Task: estimate the r2SCAN ΔSCF on r2SCAN+rVV10 geometries result for a C atom (in C12H27HfO3; bonded to O and 3 C; one of 3 alike) of the adsorbed product of the step O-H* + Hf(OtBu)4 → O-Hf(OtBu)3* + tBuOH on OH-terminated m-HfO2(-111) (terminal OH: 2.3 nm⁻², bridging OH: 2.3 nm⁻²) (0.76 nm⁻² coverage) (remark: not checked against measurements; the product may have lower forms).
Answer: core-level C 1s binding-energy shift (relative to C bonded to O and 3 C in gaseous Hf(OtBu)4) 0.08 eV

Task: estimate the rev-vdW-DF2 result for the band of the skeletal bend at C bonded to O and Ru (mixed with the skeletal bend at Ru bonded to seven C and O; skeletal bend at CH bonded to two C and Ru; the highest in wavenumber of 3 such; 2 modes per cell) at the reacting site after the step O-H* + RuCpEt(CO)2 → O-Ru(C5H5)(CO)2* + C2H6 on alpha-cristobalite SiO2 (101) surface carrying 4.9 × 10¹⁴ single silanols/cm² (in-plane cell area of 1.6 nm²) (remark: such values missed their lab check in r2SCAN+rVV10; the product may have lower forms).
Answer: intensity-weighted average harmonic wavenumber 559 cm-1

Q: What does r²SCAN give for an O atom (bonded to 3 In and 1 Ga; 3.14 Å from the defect) at interstitial H (charge -1; as H on metal; nearest metals In at 1.8 Å, Ga at 2.3 Å, In at 2.9 Å, In at 2.9 Å and In at 3.7 Å) in amorphous In-Ga-Zn oxide (In:Ga:Zn = 10:1:1) (remark: such values missed their lab check; a learned potential made the glass; usually not the lowest form at this charge)?
A: The ¹⁷O quadrupolar coupling constant C_Q is 2.84 MHz and the quadrupolar asymmetry is 0.68.

Task: estimate the PBEsol ΔSCF on HSE06 geometries result for an O atom (bonded to 3 Hf at 2.01 to 2.04 Å; 2.2 Å from the defect's centre; 1.3 Å into the amorphous HfO2 from the SiO2/HfO2 interface nearest the channel's upper face) at an O vacancy (charge 0; 0.6 Å into the amorphous SiO2 from the SiO2/HfO2 interface nearest the channel's upper face) in a stack of HfO2/SiO2 on Si(110) (remark: atoms' shifts narrowly missed their lab check; one small model of the interface; includes this model's interface dipole).
Answer: O 1s core-level shift relative to the mean binding energy inside the defect-free amorphous SiO2 on the channel's upper face -1.29 eV, ΔE_IS(O 1s) relative to the mean line in defect-free amorphous SiO2 on the channel's upper face -0.19 eV and relaxation (final-state) component of the O 1s BE shift with respect to the mean line in the undefected amorphous SiO2 on the channel's upper face -1.10 eV

Q: What does r²SCAN give for SiGe (F-43m) with Pb on 1.56% of the Ge sites (3.7×10²⁰ cm⁻³) (ordered alloy, periodic array of neutral dopants, at the undoped r2SCAN lattice, no spin-orbit coupling) (remark: not checked against measurements)?
A: The number of free carriers each dopant contributes to the host bands is 0.00.

Task: estimate the DFT-LDA result for a perovskite superlattice with SrTiO3 and SrHfO3 layered parallel to the (001) plane (stacking 1/3, all stresses relaxed, Pc structure, pc axes, a no longer than b) (remark: the same calculation in PBEsol on the r2SCAN+rVV10 structure missed its lab check).
Answer: clamped-ion permittivity ε_∞,a 4.68, ε_∞ (E ∥ b) 4.68 and optical-frequency dielectric constant for E ∥ c 4.76

Task: estimate the r²SCAN result for an In atom (neighbours O at 2.05, 2.06, 2.08, 2.12 and 2.57 Å; nearest metal In at 3.04 Å; 2.8 Å from the defect) at an O vacancy with one H 2.8 Å away (charge 0; as H on metal; the missing O was bonded to 1 In and 2 Ga; the metals nearest to the vacant site are Ga at 2.1 Å, In at 2.2 Å, Ga at 2.6 Å, In at 2.8 Å and Ga at 3.2 Å) in amorphous In-Ga oxide (In:Ga = 1:5) (remark: not checked against measurements; a learned potential made the glass; this method's Ga and In couplings were 30 to 70% too small in two measured radicals; the isotropic part lacks core polarization; this form is never the stable one in HSE06).
Answer: Fermi contact term for ¹¹⁵In 640 MHz, smallest-magnitude eigenvalue of the In-115 hyperfine matrix 616 MHz, A_mid(¹¹⁵In) (hyperfine principal value of intermediate magnitude) 622 MHz and ¹¹⁵In A-tensor principal value (largest by absolute value) 682 MHz

Q: What does HSE06-D3//r2SCAN+rVV10 give for ZnEt2 adsorbed on GaN(0001), with three F for every four top Ga atoms (coverage 0.95 per nm², reacted: split into ZnC2H5 (on F) and C2H5 (on Ga), 1 Zn-C bond opened) (remark: not checked against measurements; the slab has an unscreened polarization field; other products may be lower)?
A: The adsorption energy of the reacted state relative to the gas-phase molecule (negative if exothermic) is -3.41 eV.

Q: What does r2SCAN+rVV10 give for interstitial Mo in stibnite Sb2S3 (Pnma) (remark: the spin is unsure; a lower state may be missing)?
A: The number of unpaired spins in charge state +6 is 0.0, the number of unpaired spins in charge state +4 is 2, the number of unpaired spins in charge state +3 is 3, the number of unpaired spins in charge state 0 is 0.0, the number of unpaired spins in charge state -1 is 1 and the number of unpaired spins in charge state -3 is 1.

Task: estimate the B3LYP-D4/C-PCM result for the aqueous oxidation of the Si-Si bond of Si(SiH3)2F-SiH3 (a cluster model of silicon) by ClO⁻ (3 further explicit waters, etchant at 1 mol/L, multistep oxidation) (remark: this method missed its lab check; rough, as its top isn't a saddle; only the oxidant's O transfer was searched, and its Cl transfer may be much faster).
Answer: Gibbs free energy increase at 25 °C between the two points that define the ωB97M-V barrier 41.6 kJ mol⁻¹

Task: estimate the transition-state theory on r2SCAN+rVV10 result for an adsorbed Co monomer on Al(111) stretched biaxially by 1.5% (remark: not checked against measurements; the adatom is metastable, as it's lower once it enters or rearranges the surface; functionals disagree on its spin; the prefactor is assumed, and may be tenfold off).
Answer: k_hop per path along the easiest direction (T = 25 °C) 1.7e+10 s⁻¹, k_hop per path along the easiest direction (T = 100 °C) 6.9e+10 s⁻¹ and k_hop per path along the easiest direction (T = 250 °C) 3.7e+11 s⁻¹

Q: What does PBEsol ΔSCF on r2SCAN+rVV10 geometries give for a C atom (bonded to 3 H and S) of intact adsorbed MeSH on bare Ge(100), with buckled dimers (p(2×2)) (coverage 0.78 per nm²) (remark: its lab check passed, but had no case like this; less sure, as electrons probably drifted into a level that the hole pulls down)?
A: The C 1s core-level binding energy (CLBE, from the surface's pre-adsorption vacuum level, aligned to one measured peak) is 290.39 eV.

Task: estimate the harmonic transition-state theory on optB88-vdW//rev-vdW-DF2 result for the reaction MoHCp(CO)* → MoH(Cp)* + CO* on Mo(110) (remark: the same calculation in rev-vdW-DF2 missed its lab check on barriers; an adsorbate's ring lies on the surface, and has nearly left its metal; only an estimate, as no saddle converged).
Answer: log10 of the reverse rate constant in s⁻¹ at 300 °C, per site at unit coverages 10.4

Q: What does r²SCAN give for the La(Hf)–Y(Hf) complex in HfZrO4 (Pc) (ordered alloy, ground-state structure in each charge state) (remark: not checked against measurements)?
A: The relaxation volume in charge state 0 is 20.5 Å³, the dE_f/dε for biaxial strain in the (001) plane, tension positive, q = 0 is -338 meV/% and the strain derivative of the defect formation energy under uniaxial tension along [100], charge state 0 is -129 meV/%.

Task: estimate the G₀W₀@r2SCAN + r2SCAN relaxation energies result for P(i) in sphalerite (ZnS) (remark: a lower state may be missing; an unsure finite-size correction; a charge may not be stable; the host's gap may be too narrow; not converged with the cell's size; not checked against measurements).
Answer: charge-state transition level (3+/2+) referenced to the VBM 0.76 eV

Task: estimate the rev-vdW-DF2 result for the reaction Sc(MeCp)* → Sc* + (MeCp)* on Sc/Si-terminated ScSi(010) (axes c < a < b) (remark: this method missed its lab check; the saddle has no imaginary mode on a rigid slab; DFT didn't follow the whole path).
Answer: intrinsic activation energy of the surface step, from the adsorbed reactant 1.05 eV

Task: estimate the HSE06 on r2SCAN geometries result for an O atom (bonded to 1 Ga and 2 Zn; 3.44 Å from the defect) at an O vacancy with one H 3.1 Å away (charge -1; as H on metal; the missing O was bonded to 2 Ga and 1 Zn; the metals nearest to the vacant site are In at 1.8 Å, Zn at 2.1 Å, Ga at 2.7 Å, In at 3.0 Å and Ga at 3.1 Å) in amorphous In-Ga-Zn oxide (In:Ga:Zn = 1:1:2) (remark: such values missed their lab check; a learned potential made the glass; it may ionize in a larger cell; metals trap two of the electrons, and in HSE06 such forms are almost never as stable as charge +1).
Answer: ¹⁷O quadrupolar coupling constant C_Q 5.67 MHz

Task: estimate the GGA-PBEsol result for rhenium atoms randomly occupying copper lattice sites in cubic Cu (Fm-3m) (concentration of 12.0 per 100 host sites).
Answer: closest Re···Re contact 2.35 Å, minimum Re–Cu nearest-neighbor distance 2.50 Å and closest Cu···Cu contact 2.42 Å

Task: estimate the ωB97X-D3(BJ) result for the gas-phase oxidative addition Ru(CH2CHCH2)2 + HI → RuH(CH2CHCH2)2I.
Answer: Hirshfeld charge of Ru in the first reactant 0.36 e, length of the reacting I–H bond in the second reactant 1.61 Å, Mayer bond order of the reacting I-H bond in the second reactant 0.99 and Hirshfeld partial charge on the I atom of the second reactant -0.06 e

Q: What does optB86b-vdW on r2SCAN geometries give for Cd(i) migration in hexagonal TaN (P-62m) (remark: not checked against measurements; may not be converged with the cell's size)?
A: The highest saddle-point energy along the Cd diffusion path relative to bulk Cd is 13.74 eV.

Q: What does r²SCAN give for the C(O)–Y(Zr) complex in baddeleyite (ZrO2) (most favourable atomic arrangement for each defect charge) (remark: the supercell may bias an open shell's anisotropy; not checked against measurements)?
A: The dE_f/dε for biaxial strain in the (001) plane, tension positive, q = 0 is -224 meV/% and the strain derivative of the defect formation energy under uniaxial tension along [100], charge state 0 is -107 meV/%.

Task: estimate the rev-vdW-DF2 result for the band of the O-H stretch of hydrogen-bonded OH bonded to two Al (one mode per cell) at the reacting site after the step O-H* + Ru(EtCp)2 → O-Ru(EtCp)* + EtCpH on surface-hydroxylated α-Al2O3(0001) with bridge-bonded OH at an areal density of 15.3 nm⁻² (in-plane cell area of 1.4 nm²) (remark: such values missed their lab check in r2SCAN+rVV10; the product may have lower forms).
Answer: harmonic normal-mode frequency 3603 cm-1

Q: What does r2SCAN+rVV10 give for a single Fe adatom on bare ZrN(100) (remark: this method missed its lab check on barriers; the program warned about an electronic state)?
A: The lowest-barrier direction's hop activation energy is 1.011 eV.

Q: What does harmonic transition-state theory on RPBE//rev-vdW-DF2 give for the bond-breaking step HCOOH* → CHOH* + O* on chlorine-precovered ruthenium (0001), 5.9 Cl nm⁻² (in-plane cell area 1.02 nm²) (remark: an adsorbed state may be short-lived)?
A: The log10 of the reverse rate constant in s⁻¹ at 300 °C, per site at unit coverages is 5.7.